A titanium–zinc defect pair (Ti_{Ga}–Zn_{Ga}) in monoclinic gallium sesquioxide (charge +1, spin 1/2, on the Ga site with 4 O at a mean 1.84 Å and the Ga site with 6 O at a mean 2.00 Å, about C1 symmetry, nucleus: Ga with 4 O at 1.81 to 1.91 Å, 1.91 Å from the atom with the most spin) was studied in HSE, where its CQ(⁶⁹Ga) equals 31.1 MHz, its quadrupole asymmetry parameter equals 0.69, its Voronoi atomic spin population ρ equals -0.006 electrons, its site-projected net spin of s character (PAW sphere) equals -0.004 electrons, its Np↑ − Np↓ in the atom's PAW sphere equals -0.008 electrons and its Nd↑ − Nd↓ in the atom's PAW sphere equals 0.003 electrons.

Within r2SCAN on HSE06 geometries, a lithium–phosphorus defect pair (Li_{Ga}–P_{N}) in wurtzite gallium mononitride (charge +1, spin 1/2, about C1 symmetry, nucleus: Ga with 3 N at 1.92 to 1.95 Å and 1 P at 2.33 Å, 2.33 Å from the atom with the most spin, mean of 2 alike) (remark: this charge is never the stable one) is found to have a CQ(⁶⁹Ga) of 23.3 MHz and a Voronoi atomic spin population ρ of 0.027 electrons.